Computed values

Crystal  Symmetry  System  Theory  Remark  Result
MgO  Fm-3m  B on Mg's site next to a vacancy of Mg, charge 0, spin 1/2, about Cs symmetry, nucleus: Mg with 6 O at 2.03 to 2.14 Å, 2.14 Å from the atom with the most spin, mean of 2 alike, the lower in isotropic coupling's size of 2 such  DD-PBE0 on HSE06 geometries  HSE06, which gave the structure, may spread the hole too far; the isotropic part lacks core polarization  A_iso(²⁵Mg) 1.85 MHz; axial component b of the ²⁵Mg hyperfine tensor (A∥ = A_iso + 2b) -0.25 MHz
Al0.25Ga0.75N(0001) with an overlayer of Al2O3  -  N atom (bonded to 3 Al at 1.90 to 1.91 Å; 0.0 Å from the defect's centre; 1.3 Å into the Al0.25Ga0.75N from the interface at the N face (000-1) of Al0.25Ga0.75N) at an N dangling bond (backed by three Al) (charge 0; spin moment 1 μB; 1.3 Å into the Al0.25Ga0.75N from the interface at the N face (000-1) of Al0.25Ga0.75N) in a stack  HSE06  one small model of the interface; the glass has partly ordered  N IAO charge (ground state) -0.73 e
rearranged form of amorphous Al2O3 with F, then modified (O replaced by 2 F: 0.9 per nm²)  -  recoil ejection of AlF2 from the surface, kick along the outward normal to the group AlF2 as a whole, which has 2 Al-O bonds to the surface and whose Al lies 1.32 Å below the highest atom, 1.11 nm² cell at 0 K, one trajectory after a recoil of 15.64 eV  r2SCAN molecular dynamics  a learned potential made the glass  largest slab-atom displacement at the moment the ejected AlF2 comes clear 1.37 Å
one Rh atom filling a single Si vacancy 3.3 Å beneath the Ni/Si-terminated (010) facet of NiSi  -  axes chosen so that b < a < c  rev-vdW-DF2  this method missed its lab check on pure metals  substitutional energy of Rh at the Si site (μ_Rh and μ_Si from the pure solids) 1.12 eV; segregation energy relative to the equivalent site 5.0 Å below the surface (negative if this site is favored) -0.80 eV
(0001) surface of β-Si3N4 covered with NH2 (6.0 nm⁻²) and NH (6.0 nm⁻²)  -  reaction N-H* + SiH3(NsBu2) → N-SiH3* + HNsBu2 (first ligand exchange; NsBu2 = di-sec-butylamido), cell area 1.50 nm²  HSE06-D3(BJ)//r2SCAN+rVV10  -  computed E_gap (thin slab, incl. surface states, before reaction) 4.14 eV; highest occupied orbital energy E_HOMO of the unreacted slab (vacuum level at zero) -4.87 eV; energy of the slab's lowest unoccupied state relative to the vacuum level before reaction -0.73 eV; computed transition-state bandgap of the thin slab with surface states included 4.10 eV; computed energy gap of the reacted thin slab including surface states once any gaseous product has left 4.34 eV; ε_HOMO of the product slab relative to the vacuum level after removal of any volatile product -5.15 eV
α-cristobalite SiO2(101) with 4.9 NH2 per nm²  -  C atom (in C6H18N3Sn; bonded to 3 H and N; one of 6 alike) of the adsorbed product of the step N-H* + Sn(NMe2)4 → N-Sn(NMe2)3* + HNMe2, coverage 0.61 per nm²  r2SCAN ΔSCF on r2SCAN+rVV10 geometries  not checked against measurements; one of several forms of this termination; the surface is metastable, as it has a lower form; the product may have lower forms  C 1s core-level shift (CLS) referenced to C with 3 H and one N as bonded neighbors in the isolated Sn(NMe2)4 molecule -0.80 eV; C 1s XPS binding energy shift due to initial-state effects, relative to C attached to 3 H and N in tetrakis(dimethylamino)tin (TDMASn) vapor -0.33 eV; final-state effect in the C 1s core-level binding energy shift with respect to C coordinated to 3 H and N in gas-phase TDMASn -0.47 eV
In-Ga-O in the amorphous phase (In:Ga at. ratio 1:5)  -  In atom (bonded to 6 O at 2.08 to 2.33 Å), melt-quench model no. 5, without defects  r²SCAN  such values missed their lab check, which had only other elements; a learned potential made the glass  indium-115 quadrupolar coupling C_Q -162 MHz; EFG asymmetry parameter η 0.33
2H-AlN  -  complex of a Hf substitutional on Al and a Sc substitutional on Al (HfAl–ScAl), charge -1, spin 1, about Cs symmetry, nucleus: Sc with 4 N at 2.09 to 2.15 Å, part of the defect, 2.79 Å from the atom with the most spin  DD-PBE0 on HSE06 geometries  -  Voronoi spin population of the atom 0.554 electrons